Calculated properties

CaTiN₂ (Pmmn)
functional: DFT (r2SCAN)
per cent change in a-axis length for a unit-cell volume change of 1 per cent: 0.81
axial strain ε_b (%) at a volume strain of 1%: -0.13
percent expansion of the c axis for 1% volume expansion: 0.32

hedenbergite (CaFeSi₂O₆)
functional: r2SCAN+U
per cent change in a-axis length for a unit-cell volume change of 1 per cent: 0.31
axial strain ε_b (%) at a volume strain of 1%: 0.41
percent expansion of the c axis for 1% volume expansion: 0.38